Computed values

ωB97X-D3(BJ) predicts that the formation of Rh(SiCl3)(PF3)2 from RhCl(PF3)2 and SiCl2 via gas-phase insertion (remark: the bond is only partly broken in the product) has a Hirshfeld charge on the Rh in the product of -0.04 e and a Hirshfeld charge on the Si in the product of 0.20 e.